DFT results

Ba2ScVN4 [P4mm], -1.2% biaxial strain in the (100) plane | PET-OMAD-S (machine-learned potential) | strain energy per atom 1.502 meV/atom | mean in-plane stress σ∥ (positive = tensile) -1.216 GPa
Pb1 Se4 Sn1 Zn1 [I-4, No. 82], uniaxial [001] strain of +1% | r2SCAN meta-GGA | strain energy per atom 0.249 meV/atom | σ (uniaxial, tension positive) 0.255 GPa
B6 Ba1 [Pm-3m, No. 221], -1.5% equibiaxial strain in (111) | revPBE+D3(BJ) | strain energy per atom 5.342 meV/atom | mean in-plane stress σ∥ (positive = tensile) -5.371 GPa
cubic V₃Si, +1.5% equibiaxial strain in (001) | SevenNet-0 (machine-learned potential) | strain energy per atom 4.565 meV/atom | mean in-plane stress σ∥ (positive = tensile) 3.731 GPa
Mg3 O4 Zn1 [P4/mmm, No. 123], uniaxial [001] strain of -1.5% | revPBE+D3(BJ) | strain energy per atom 2.171 meV/atom | σ (uniaxial, tension positive) -4.901 GPa
Ge4 Pb1 Si2 Sn1 [I-4, No. 82], +2% equibiaxial strain in (001) | DFT-LDA | strain energy per atom 6.911 meV/atom | mean in-plane stress σ∥ (positive = tensile) 2.200 GPa
O6 Pb1 Sr1 Ti2 [P4/mmm, No. 123], (001) in-plane biaxial strain of +2%, no out-of-plane cell relaxation | MACE-MPA-0+D3(BJ) (machine-learned potential) | strain energy per atom 12.24 meV/atom | mean in-plane stress σ∥ (positive = tensile) 7.626 GPa
Cu1 Nb1 O3 [R-3c, No. 167], uniaxial strain ∥ [1-100]: -3.6%, transverse dimensions constant | DFT-LDA | strain energy per atom 17.35 meV/atom | σ (uniaxial, tension positive) -14.13 GPa
Al1 In1 O3 [R3m, No. 160], -3% equibiaxial strain in (11-20) | DFT (PBEsol) | strain energy per atom 19.07 meV/atom | mean in-plane stress σ∥ (positive = tensile) -8.921 GPa
Cd1 Sb1 [Pbca, No. 61], (001) in-plane biaxial strain of +1.5%, no out-of-plane cell relaxation | PET-OMAD-S (machine-learned potential) | strain energy per atom 4.199 meV/atom | mean in-plane stress σ∥ (positive = tensile) 1.524 GPa
Bi1 O3 Sr1 [P2₁/c, No. 14], (001) in-plane biaxial strain of +4.5%, no out-of-plane cell relaxation | PET-OMAD-S (machine-learned potential) | strain energy per atom 48.77 meV/atom | mean in-plane stress σ∥ (positive = tensile) 10.21 GPa
Ge1 O8 Si2 Sn1 [Pm, No. 6], -2.25% equibiaxial strain in (100) | rigid-ion Morse (force field) | strain energy per atom 14.46 meV/atom | mean in-plane stress σ∥ (positive = tensile) -11.09 GPa
Ba1 O6 Sn1 Sr1 Ti1 [Pmmm, No. 47], +1.2% equibiaxial strain in (100) | rigid-ion Morse (force field) | strain energy per atom 3.162 meV/atom | mean in-plane stress σ∥ (positive = tensile) 3.166 GPa
Al2 As1 P1 [R3m, No. 160], +4.5% equibiaxial strain in (0001) | DFT (PBEsol) | strain energy per atom 43.17 meV/atom | mean in-plane stress σ∥ (positive = tensile) 6.692 GPa
B1 Fe1 [Pnma, No. 62], uniaxial [001] strain of -1% | MACE-MPA-0 (machine-learned potential) | strain energy per atom 0.922 meV/atom | σ (uniaxial, tension positive) -3.808 GPa
Al1 Ca1 La1 O4 [I4mm, No. 107], (110) in-plane biaxial strain of +3%, no out-of-plane cell relaxation | MACE-MPA-0 (machine-learned potential) | strain energy per atom 24.19 meV/atom | mean in-plane stress σ∥ (positive = tensile) 9.676 GPa
Nb1 O8 Ti2 V1 [Immm, No. 71], -1.6% equibiaxial strain in (010) | PET-OMat-S (machine-learned potential) | strain energy per atom 9.692 meV/atom | mean in-plane stress σ∥ (positive = tensile) -9.092 GPa
Ge1 S1 Se1, nanosheet, +1.6% equibiaxial in-plane strain | PET-OMat-S (machine-learned potential) | strain energy per atom 5.061 meV/atom | avg. in-plane σ2D (tension > 0) 1.371 N/m
YAlO3 [R-3c], +0.75% biaxial strain in the (0001) plane | SevenNet-0+D3(BJ) (machine-learned potential) | strain energy per atom 1.588 meV/atom | mean in-plane stress σ∥ (positive = tensile) 3.311 GPa
Al1 Co2 Pb2 [P-3m1, No. 164], -1% equibiaxial strain in (0001) | MACE-MPA-0 (machine-learned potential) (remark: doubtful: it relaxed to a cell whose proportions differ from the given one's by over 8%) | strain energy per atom 1.840 meV/atom | mean in-plane stress σ∥ (positive = tensile) -1.425 GPa
Pt1 S2 Se2 Sn1, nanosheet, +2.4% equibiaxial in-plane strain | LDA (VWN) (remark: doubtful: it includes the strain energy of another functional's geometry) | strain energy per atom 34.25 meV/atom
C54-TiSi₂, uniaxial [001] strain of +1% | PET-OMAD-S (machine-learned potential) | strain energy per atom 1.372 meV/atom | σ (uniaxial, tension positive) 3.262 GPa
Ag1 Au1 S1 [Fddd, No. 70], +2.4% equibiaxial strain in (001) | DFT (PBEsol) | strain energy per atom 2.594 meV/atom | mean in-plane stress σ∥ (positive = tensile) 1.008 GPa
GaVS4 [Cmcm], -0.8% biaxial strain in the (001) plane | DFT (PBEsol) | strain energy per atom 0.841 meV/atom | mean in-plane stress σ∥ (positive = tensile) -0.791 GPa
Co1 Pt1 Si2 [P2₁, No. 4], (001) in-plane biaxial strain of -3%, no out-of-plane cell relaxation | DFT (PBE) (remark: doubtful) | strain energy per atom 33.67 meV/atom
Ba2 Bi1 O6 Ta1 [I4/m, No. 87], uniaxial [001] strain of -1.2% | PET-OMAD-S (machine-learned potential) | strain energy per atom 1.609 meV/atom | σ (uniaxial, tension positive) -2.810 GPa
Mo1 O12 W3 [P4mm, No. 99], (001) in-plane biaxial strain of +1.6%, no out-of-plane cell relaxation | DFT (PBE) (remark: doubtful) | strain energy per atom 10.49 meV/atom
Ga2 Se1 Te1 [P-3m1, No. 164], +2.4% equibiaxial strain in (0001) | PBE+D3(BJ) | strain energy per atom 8.068 meV/atom | mean in-plane stress σ∥ (positive = tensile) 1.956 GPa
S8 Sn3 Ti1 [R-3m, No. 166], uniaxial [11-20] strain of +1% | DFT (PBEsol) | strain energy per atom 0.295 meV/atom | σ (uniaxial, tension positive) 0.594 GPa
Hg1 K1 O2 Rb1 [I4mm, No. 107], uniaxial [001] strain of -2.4% | PET-OMAD-S+D3(BJ) (machine-learned potential) | strain energy per atom 2.849 meV/atom | σ (uniaxial, tension positive) -1.823 GPa
Al1 N2 W1 [P3m1, No. 156], (0001) in-plane biaxial strain of +2.4%, no out-of-plane cell relaxation | PET-OMAD-S (machine-learned potential) | strain energy per atom 22.74 meV/atom | mean in-plane stress σ∥ (positive = tensile) 11.56 GPa
Ge1 Si5 [C2/m, No. 12], uniaxial [010] strain of +1% | DFT (PBEsol) | strain energy per atom 0.971 meV/atom | σ (uniaxial, tension positive) 1.516 GPa